{"compound": "the reaction CH3CH* + O* → CH2CH* + OH* on Ru(0001)", "method": "r2SCAN+rVV10//rev-vdW-DF2", "remark": "not checked against measurements", "ΔE_r (each adsorbed species calculated separately) [eV]": 0.41}
{"compound": "a-Ga-Zn-O (cation ratio Ga:Zn = 1:1)", "system": "Ga atom (bonded to 4 O; 3.41 Å from the defect) at an O vacancy holding two H (charge 0; as two H on metals; the missing O was bonded to 2 Ga and 2 Zn; nearest metals Ga at 1.9 Å, Zn at 2.3 Å, Zn at 2.7 Å, Zn at 3.0 Å and Ga at 3.0 Å)", "method": "HSE06 on r2SCAN geometries", "remark": "such values missed their lab check; a learned potential made the glass", "NQCC C_Q for Ga-71 [MHz]": 20.0}
{"compound": "SiC", "space_group": "P63mc", "system": "hafnium substituting for silicon at a double Shockley-type stacking fault on (0001), (6,2) in Zhdanov notation,, 4H polytype, Zhdanov symbol read towards the Si-terminated face, charge state q = 0", "method": "r2SCAN (VASP)", "relaxation volume Ω_rel in the bulk-like region distant from the fault [Å³]": 10.0}
{"compound": "dissociation of MnO3 into MnO2 and O in the gas phase", "method": "ωB97M-V//ωB97X-D3(BJ)", "remark": "not checked against measurements; unsure, as CCSD(T) disagrees; the double hybrid and the other functionals disagree", "bond dissociation energy at 0 K [eV]": 3.48}
{"compound": "CH3CHOH adsorbed on Br-precovered Mo(110) with 5.3 Br atoms per nm²", "system": "lateral cell area: 1.12 nm²", "method": "optB88-vdW//rev-vdW-DF2", "remark": "the same calculation in rev-vdW-DF2 missed its lab check on clean surfaces; the layer rearranges into a higher form than its reference, and a lower one may exist", "formation energy w.r.t. CH4(g) + H2O(g) + H2(g) [eV]": 1.54, "coverage-induced change in adsorption energy from the clean surface (positive if weaker) [eV]": 0.57}
{"compound": "Ta at the coincidence interface of Ru(0001) with Ta-terminated WC-type TaN(0001)", "system": "substituting on the most open Ru site, one solute atom per 1.01 nm², matched at 16:13 surface cells, rotated by 13.9°, TaN strained by 2.2% and 2.2%", "method": "DFT-r2SCAN", "remark": "not checked against measurements; an idealized interface, with no sites tried inside the TaN", "segregation energy ΔE_seg from a bulk Ru substitutional site (negative if bound) [eV]": 0.16}
{"compound": "amorphous HfO2 with 6.7 OH per nm²", "system": "C atom (bonded to 3 H and C) of intact adsorbed EtSH, coverage 0.84 per nm²", "method": "HSE06 ΔSCF on r2SCAN+rVV10 geometries", "remark": "not checked against measurements; one small patch, and a learned potential made the glass", "C 1s BE shift referenced to C with 3 H and one C as bonded neighbours in ethanethiol vapour [eV]": -1.15}
{"compound": "gas-phase dissociative electron attachment e⁻ + IrCp(PH3) → Ir(PH3) + Cp⁻", "method": "PBE0-D3(BJ)//ωB97X-D3(BJ)", "remark": "not checked against measurements", "0 K thermochemical threshold energy [eV]": 1.54}
{"compound": "wurtzite GaN", "space_group": "P63mc", "system": "As on N's site next to a vacancy of Ga, net spin 1 μB at charge 0 and 0 μB at charge -1", "method": "HISS", "remark": "the same atoms are lower as another defect; it has rearranged away from the named sites; one charge is never the lowest (negative U); this method missed its lab check", "trap level E_t − E_v (0/−) [eV]": 3.16, "trap depth E_c − E_t (0/−) [eV]": 0.90}
{"compound": "gas-phase dissociative ionization e⁻ + Ge(O)Me → GeO + CH3⁺ + 2 e⁻", "method": "B2GP-PLYP-D3(BJ)//ωB97X-D3(BJ)", "remark": "not checked against measurements", "0 K thermochemical threshold energy [eV]": 10.18}
{"compound": "H/Si(001)-(2×1) with rebonded SB-type steps", "system": "reaction BH3(g) + H* → BH2* + H2(g) (exchange with a surface group; the two bonds swap partners) at a surface Si atom that is rebonded to a step, lateral cell area of 4.73 nm²", "method": "HSE06-D3(BJ)//r2SCAN+rVV10", "remark": "not checked against measurements; a higher saddle may lie on the way; the saddle covers only a later part of the step", "ΔE‡ (from the adsorbed state) [eV]": 0.73, "apparent barrier referenced to separated reactants [eV]": -0.17}
{"compound": "oxygen interstitial at the coincident-site interface joining IrAl(110) to the Ta-terminated WC-type TaN(0001) face", "system": "areal solute density 1/1.14 nm⁻², commensurate 9:16 surface cells, θ = 5.9°, ε(TaN) = -0.4%, -4.2%", "method": "DFT-r2SCAN", "remark": "this method missed its lab check; an idealized interface, with no sites tried inside the TaN; the host has moments that may be an artifact; the conductor would break within itself first", "Rice-Wang embrittlement energy per solute atom, signed negative for embrittlers and positive for cohesion enhancers, solute ending up on the IrAl fracture surface [eV]": -0.25, "areal change in work of separation caused by the solute (negative if embrittling), solute on the IrAl fracture surface [J/m^2]": -0.04}
{"compound": "low-density a-InGaZnO4 model with ρ = 5.24 g·cm⁻³", "system": "O atom (of a hydroxyl; neighbours Zn at 1.97 Å (which has 4 O), In at 2.22 Å (5 O), In at 2.46 Å (3 O); H at 0.975 Å; 0.97 Å from the defect) at interstitial H (charge -1; as a hydroxyl; nearest metals Zn at 2.5 Å, In at 2.5 Å, In at 2.6 Å, Zn at 2.6 Å and In at 3.6 Å)", "method": "r2SCAN ΔSCF", "remark": "a learned potential made the glass; metals trap two of the electrons, and in HSE06 such forms are almost never as stable as charge +1; includes a lasting rearrangement of the glass; without the cell's charged background, about 0.2 eV higher per unit of positive charge", "ΔE_B(O 1s) with respect to the pristine-film O average [eV]": 1.08}
{"compound": "reaction of CuI with Si2H6 to form Cu(SiH3) and SiH3I in the gas phase", "method": "transition-state theory with Eckart tunneling on r2SCAN-D4//ωB97X-D3(BJ)", "remark": "not checked against measurements; overstated, as the saddle lies below the reactants", "log10 k at 100 °C (high-pressure limit, k in cm³ molecule⁻¹ s⁻¹)": -11.6, "log10 k at 200 °C (high-pressure limit, k in cm³ molecule⁻¹ s⁻¹)": -11.1, "log10 k at 300 °C (high-pressure limit, k in cm³ molecule⁻¹ s⁻¹)": -10.7, "log10 k at 400 °C (high-pressure limit, k in cm³ molecule⁻¹ s⁻¹)": -10.5}
{"compound": "the aqueous cleavage of the Si-N bond of Si(NH2)3-N(SiH3)2 (a cluster model of silicon nitride) by acid hydrolysis with H3O⁺", "system": "3 further explicit waters, etchant at 1 mol/L, associative path", "method": "PBE0-D3(BJ)/SMD//B3LYP-D4", "remark": "this method missed its lab check", "Gibbs free energy of the reactant complex relative to the separated reactants at 25 °C [kJ/mol]": -26.7, "free energy of the Si–O bond-forming transition state TS1 relative to the isolated reactants at 25 °C [kJ/mol]": -3.9, "ΔG(INT1, adduct) at 25 °C relative to separated reactants [kJ/mol]": -22.3, "free energy of the second transition state (3 hydrogen transfers) with respect to the isolated reactants at 25 °C [kJ/mol]": -5.7, "Gibbs energy ΔG of the 2nd intermediate (addition complex) relative to the infinitely separated reactants at 25 °C [kJ/mol]": -78.2, "free energy of TS3 with respect to the isolated reactants at 25 °C for Si–O bond formation with 2 hydrogen transfers [kJ/mol]": -13.8}
{"compound": "dissociative electron capture by gaseous RuF3(OH) to give RuF2(OH)⁻ and atomic fluorine", "method": "ωB97M-V//ωB97X-D3(BJ)", "remark": "not checked against measurements; a ground state's spin is unsure", "0 K thermochemical threshold energy [eV]": 0.89}
{"compound": "gas-phase reaction Al(CH3)3 + Si(OH)(CH3)(OSiH3)2 → Al(OSi(CH3)(OSiH3)2)(CH3)2 + CH4", "system": "second reactant: a molecular model of a silanol beside a methyl; surface modeled: a low-k organosilicate", "method": "ωB97X-D3(BJ)", "remark": "the new group bends back onto the metal, which a surface may not allow", "length of the newly formed Al–O bond in the first product [Å]": 1.73, "MBO of the newly formed Al–O bond in product 1": 1.01, "Hirshfeld charge of Al in the first product [e]": 0.55}
{"compound": "Ge-doped 3C-SiC (F-43m) with 3.7% of the Si sites substituted (1.8×10²¹ cm⁻³)", "system": "periodic neutral impurities, r2SCAN lattice of the undoped host, spin-orbit coupling neglected", "method": "HSE06 on r2SCAN geometries", "remark": "not checked against measurements", "v_doped/v_undoped (conduction band velocity, supercell folding corrected, at the filling level for one electron per dopant)": 1, "Bloch character of the unfolded conduction band at the filling level for one electron per dopant atom [%]": 99, "Ge character of the CB (at E_F for 1 e⁻ per dopant) [%]": 2.7, "projected weight of the undoped conduction band on the atom to be replaced, at the level one electron per dopant would reach [%]": 2.5}
{"compound": "BeO", "space_group": "P63mc", "system": "intrinsic I_1 fault on the (0001) plane, in-plane biaxial strain of −2% (negative = compressive), periodic array with 51 Å spacing", "method": "DFT-r2SCAN", "remark": "not checked against measurements", "calculated BGN [eV]": 0.026, "valence-band offset relative to the perfect crystal (positive when the edge is higher) [eV]": 0.018, "conduction band offset relative to the perfect crystal (positive upward) [eV]": -0.008}
{"compound": "a-In-Zn-O (cation ratio In:Zn = 1:1)", "system": "In atom (with a share of the trapped electrons; neighbours O at 2.08, 2.18, 2.33 and 2.57 Å; nearest metal Zn at 2.82 Å; 3.64 Å from the defect) at interstitial H (charge -1; as a hydroxyl; nearest metals Zn at 2.4 Å, Zn at 2.4 Å, Zn at 2.5 Å, In at 2.7 Å and In at 3.0 Å)", "method": "r2SCAN ΔSCF", "remark": "not checked against measurements; a learned potential made the glass; it may ionize in a larger cell; metals trap two of the electrons, and in HSE06 such forms are almost never as stable as charge +1; without the cell's charged background, about 0.2 eV higher per unit of positive charge", "ΔE_B(In 3d) with respect to the pristine-film In average [eV]": -0.58}
{"compound": "intermediate in the aqueous cleavage of the Si-H bond of Si(GeH3)(SiH3)(OH)-H (a cluster model of SiGe) by HF2⁻", "system": "3 further explicit waters, etchant at 1 mol/L, associative path; at this point: adduct", "method": "ωB97M-V/SMD//B3LYP-D4", "Wiberg index of the scissile Si–H bond to the leaving group": 0.90, "intrinsic atomic orbital partial charge on the central silicon atom [e]": 0.81, "leaving-hydrogen IAO charge [e]": -0.18, "bond order (Wiberg) of the new Si–F linkage": 0.40}
{"compound": "gas-phase dissociation InMe(NHMe) → InMe + NHMe", "method": "ωB97M-V//ωB97X-D3(BJ)", "remark": "not checked against measurements", "bond dissociation energy at 0 K [eV]": 1.30}
{"compound": "two-atom system of uncharged Li and Si in free space", "system": "lowest state found, referenced to the free atoms", "method": "scalar-relativistic MP2", "remark": "not checked against measurements", "interaction energy at a separation of 0.25 Å [eV]": 697.2, "interaction energy at a separation of 0.3 Å [eV]": 500.8, "interaction energy at a separation of 0.35 Å [eV]": 371.6, "interaction energy at a separation of 0.4 Å [eV]": 277.3, "interaction energy at a separation of 0.45 Å [eV]": 207.6, "interaction energy at a separation of 0.5 Å [eV]": 156.4}
{"compound": "gas-phase reaction Mg(NHMe)2 → MgH(NHMe) + HN=CH2", "method": "CCSD(T)//PBE0-D3(BJ)", "remark": "not checked against measurements; the saddle lies below the separated products", "one-step enthalpic barrier at 298 K [kJ/mol]": 134.7}
{"compound": "Sc3As2", "space_group": "Pnma", "system": "after r2SCAN structural relaxation, unit cell with b < a < c", "method": "r2SCAN + spin-orbit coupling + Boltzmann transport with a constant mean free path", "remark": "the same calculation in r2SCAN missed its lab check; the mean Hall coefficient's sign depends on the scattering that is assumed; so anisotropic that a polycrystal's value can lie far from the mean", "ordinary R_H (B ∥ a, B → 0, 295 K) [×10⁻¹⁰ m³/C]": -2.96, "ordinary R_H at 295 K (H ∥ b, low-field limit, negative if electron-like) [×10⁻¹⁰ m³/C]": 5.85, "ordinary weak-field Hall coefficient at 295 K with the field along the c axis (negative for electron-like carriers) [×10⁻¹⁰ m³/C]": -4.13, "ordinary ⟨R_H⟩ (295 K, B → 0, orientation average) [×10⁻¹⁰ m³/C]": -0.413}
{"compound": "gaseous Mg(NCO)2", "system": "name: bis(isocyanato)magnesium", "method": "ωB97M-V//ωB97X-D3(BJ)", "cation energy change on optimisation from the neutral molecule's geometry [eV]": -0.14, "energy of the optimised anion relative to the vertically formed anion [eV]": -0.66}
{"compound": "gas-phase reaction CO2 → CO + O", "method": "r2SCAN+rVV10//PBE0-D3(BJ)", "remark": "not checked against measurements", "reaction enthalpy at 298 K [kJ/mol]": 572.3}
{"compound": "the aqueous cleavage of the Si-Ge bond of Si(GeH3)(OH)2-GeH3 (a cluster model of SiGe) by OH⁻", "system": "3 further explicit waters, etchant at 1 mol/L, associative path", "method": "LC-ωPBE-D3(BJ)/SMD//B3LYP-D4", "remark": "this method missed its lab check; the change with temperature is unreliable; ωB97M-V's barriers for Ge and SiGe are far above those from measured etch rates", "log10 k (Eyring, per bond, k in s⁻¹, 80 °C, 1 M etchant)": 3.9}
{"compound": "gas-phase reaction Ru(PF3)5 → Ru(PF3)4 + PF3", "method": "optB88-vdW//PBE0-D3(BJ)", "remark": "the same calculation in ωB97M-V missed its lab check", "reaction enthalpy at 298 K [kJ/mol]": 149.1}
{"compound": "amorphous In-Ga-Zn oxide (In:Ga:Zn = 2:1:1)", "system": "O atom (bonded to 1 Ga and 2 Zn; to 1 In, 1 Ga and 2 Zn without the defect; 3.62 Å from the defect) at an O vacancy holding one H (charge +1; as H on metal; the missing O was bonded to 2 In and 1 Ga; nearest metals In at 2.1 Å, In at 2.4 Å, Zn at 2.6 Å, Ga at 2.7 Å and Zn at 3.1 Å)", "method": "DFT-r2SCAN", "remark": "not checked against measurements; a learned potential made the glass; without the cell's charged background, about 0.2 eV higher per unit of positive charge; with the core hole its sign may differ", "O 1s BE shift (initial state only) vs. mean O BE of the defect-free film [eV]": -0.06, "O 1s BE shift (initial state only, same atom, defective minus pristine) [eV]": -0.03}
{"compound": "[CrO2Cl2(OH)]⁻ anion in water", "system": "singlet trigonal-bipyramidal complex", "method": "ωB97M-V/SMD//B3LYP-D4 with no outer waters", "partial charge on Cr from IAO population analysis [e]": 1.32, "average intrinsic atomic orbital (IAO) charge per Cl ligand [e]": -0.52, "IAO atomic charge averaged over the oxo O atoms [e]": -0.41, "intrinsic atomic orbital (IAO) charge of the hydroxo ligand [e]": -0.46, "net atomic charge of the most positive H from IAO population analysis [e]": 0.390}
{"compound": "a-SiO2 with a surface OH coverage of 4.1 per nm²", "system": "reaction O-H* + MoCl5 → O-MoCl4* + HCl at a full inhibitor layer of (3-aminopropyl)triethoxysilane (bound by APTES + H* → SiC7H18NO2* + C2H6O; 1.4 per nm²), 1.45 nm² surface unit cell, gas-phase pressure of 10 Pa", "method": "transition-state theory on optB88-vdW//r2SCAN+rVV10", "remark": "not checked against measurements; an unconfirmed saddle; one patch of a glass that a learned potential made; the separated products may be too high; the slab has a lower form; with estimated vibrations", "log10(r_net / s⁻¹) per site at 250 °C, competing reactions neglected": -2.1, "log10(r_net / s⁻¹) per site at 400 °C, competing reactions neglected": -2.0, "log10(r_net / s⁻¹) per site at 550 °C, competing reactions neglected": -1.9}